Calculated properties

Formula & Space group & Functional & Mass density [g/cm³] & Mean nearest-neighbour distance [Å] & Cell parameter a [Å] & Lattice parameter c [Å] & Mean bond length between the Ta site and its 16 nearest neighbours [Å] \\
\hline
TiTaMn4 & P-3m1, trigonal & DFT-PBEsol & 9.984 & 2.454 & 4.715 & 7.752 & 2.807 \\